Calculated properties

LDA (VWN) gives InNi2Sb (space group P2_1) a computed bandgap of 0.00 eV.